Simulation summary

DFT (r2SCAN) run on hcp Ru(0001)/MnP-type NiSi(010) interface, stacking from bottom to top, 13:3 coincidence cell, strain ≤ 2.8%, close-packed rows rotated by 3° from one crystal to the next (remark: an idealized interface; a lower structure may exist) finished: net Bader charge per area of the lower Ru = -2.1 e/nm², net Bader charge per area of the upper NiSi = 2.1 e/nm²
HSE06 on r²SCAN geometries run on amorphous InGaZnO4 quenched at 3 K/ps, O atom (bonded to 3 In and 1 Zn; 3.27 Å from the defect) at interstitial H (charge -1; as H on metal; nearest metals Zn at 1.6 Å, In at 1.8 Å, In at 3.4 Å, In at 3.4 Å and Zn at 3.4 Å) (remark: such values missed their lab check; a learned potential made the glass; usually not the lowest form at this charge; includes a lasting rearrangement of the glass) finished: quadrupole coupling C_Q of ¹⁷O = 2.32 MHz
optB88-vdW//r²SCAN+rVV10 run on Ru (0001), bare, reaction Ru(tmm)(CO)3 → Ru(tmm)(CO)2* + CO* (Ru(tmm)(CO)3 = tricarbonyl(trimethylenemethane)ruthenium), in-plane cell area 1.01 nm² (remark: r2SCAN+rVV10 missed its lab check on barriers; an unconfirmed saddle; the adsorbed molecule has a nearly broken bond) finished: activation barrier (from the adsorbed state) = 0.05 eV
ωB97M-V//ωB97X-D3(BJ) run on gaseous GaF3(NCMe), name: (acetonitrile)trifluorogallium finished: change in the cation's energy on relaxing from the neutral's geometry = -1.25 eV
r²SCAN+rVV10 run on hydroxylated α-cristobalite SiO2(101) with 4.9 single silanols per nm², reaction O-SiH2(NEt2)* + H2O → O-SiH2(OH)* + HNEt2 (co-reactant's ligand exchange; following O-H* + SiH2(NEt2)2 → O-SiH2(NEt2)* + HNEt2; the grafted Si is bonded to one O of the surface), in-plane supercell area 1.63 nm² finished: zero-point correction to the adsorption energy before reaction = 0.12 eV, zero-point correction to the reaction energy (from the separated reactants to the separated products) = 0.09 eV
hybrid DFT (HSE06) run on diamond cubic Si [Fd-3m], C on Si's site next to interstitial C, charge -1, spin 1/2, about C2v symmetry, nucleus: Si with 4 Si at 2.34 to 2.36 Å, 5.49 Å from the atom with the most spin, mean of 4 alike (remark: the isotropic part lacks core polarization) finished: isotropic ²⁹Si hyperfine coupling a = -9.75 MHz, axial ²⁹Si hyperfine coupling b (A∥ = a + 2b) = -0.91 MHz
LAK on r²SCAN geometries run on amorphous In-Zn-O with In:Zn = 1:3, In atom (bonded to 5 O; 3.67 Å from the defect) at an O vacancy (charge 0; the missing O was bonded to 1 In and 3 Zn; nearest metals In at 1.7 Å, Zn at 1.8 Å, Zn at 1.9 Å, Zn at 2.3 Å and Zn at 3.4 Å) (remark: such values missed their lab check, which had only other elements; a learned potential made the glass) finished: quadrupole coupling C_Q of ¹¹⁵In = 301 MHz
LAK on r²SCAN geometries run on amorphous In-Ga-Zn oxide (In:Ga:Zn = 1:1:4), O atom (bonded to 1 Ga and 2 Zn; 2.88 Å from the defect) at an O vacancy holding two H (charge 0; as two H on metals; the missing O was bonded to 4 Zn; nearest metals Zn at 1.9 Å, Zn at 2.0 Å, Zn at 2.1 Å, Zn at 2.1 Å and Zn at 3.7 Å) (remark: such values missed their lab check; a learned potential made the glass; includes a lasting rearrangement of the glass; the sign means little, as η is near 1) finished: quadrupole coupling C_Q of ¹⁷O = -4.61 MHz
a mean-field microkinetic model on RPBE//rev-vdW-DF2 (worse than guessing on published processes) run on thermal (plasma-free) ALD of Mo on Mo(110), MoF5 + (CH3)3CNH2 chemistry, doses: 10 Pa for 2 s then 100 Pa for 10 s, with 5 s purges (remark: this model missed its lab check; no growth of Mo; that may be false, as this functional puts deposition too far uphill) finished: net Mo growth per cycle (100 °C) = 0.00 atoms/nm², net Mo growth per cycle (200 °C) = 0.00 atoms/nm², net Mo growth per cycle (300 °C) = 0.00 atoms/nm²
rev-vdW-DF2 run on bare Co(0001), ordered monolayer of the thiol C2H6S (R-SH → RS* + ½ H2, R = ethyl) (remark: this kind of calculation missed its lab check) finished: packing density with the lowest energy per molecule (out of 3.81, 4.76 and 5.44) = 3.81 molecules/nm²
ωB97M-V//ωB97X-D3(BJ) run on O⁻ formation from gas-phase MoO2Br2⁻ by neutral loss of MoOBr2 (remark: not checked against measurements; unsure, as CCSD(T) disagrees) finished: dissociation energy at 0 K = 7.14 eV
rev-vdW-DF2 run on (0001)-oriented β-Si3N4 with 6.0 NH2 and 6.0 NH surface species per nm², band of the umbrella of CH3 bonded to C (one mode per cell) at the reacting site after the step N-H* + Si(nPr)Cl3 → N-Si(nPr)Cl2* + HCl, 1.5 nm² per periodic cell (remark: such values missed their lab check in r2SCAN+rVV10; the product may have lower forms) finished: harmonic wavenumber = 1354 cm-1
ωB97M-V//ωB97X-D3(BJ) run on gaseous Te(NMe2), name: (dimethylamido)tellurium finished: change in the anion's energy on relaxing from the neutral's geometry = -0.40 eV
hybrid DFT (HSE06) run on bixbyite In2O3 [No. 206], Zn_In center, charge 0, spin 1/2, on the In site with 6 O at a mean 2.19 Å, about C2 symmetry, nucleus: O with 1 Zn at 2.10 Å and 3 In at 2.22 to 2.42 Å, with the most spin, mean of 2 alike (remark: a lower, rearranged state exists) finished: net p spin on the atom (in its PAW sphere) = 0.383 electrons
PBE0-D3(BJ)/SMD//B3LYP-D4 run on water attack on cluster-modeled SiGe (Si(GeH3)3-GeH3) with Si-Ge bond rupture in aqueous solution, microsolvated by 3 additional waters, in pure water, direct adduct-free channel (remark: this method missed its lab check) finished: Gibbs energy of the reactant complex relative to the separated reactants (25 °C) = 19.0 kJ/mol, Gibbs energy of the intermediate relative to the separated reactants (with the bond broken and a new group on the center, 25 °C) = 111.0 kJ/mol, Gibbs energy of the second transition state relative to the separated reactants (2 H transfers, 25 °C) = 108.7 kJ/mol, Gibbs energy of the product complex relative to the separated reactants (25 °C) = 2.3 kJ/mol
rev-vdW-DF2 run on P-doped stepped Ir(211) (one substitutional dopant in the top plane) finished: height of P above the clean surface's top atoms = -0.17 Å, displacement of P from the lattice site = 0.21 Å, distance from P to the nearest Ir = 2.47 Å, Bader charge of P = 0.04 e, largest displacement of a host atom = 0.11 Å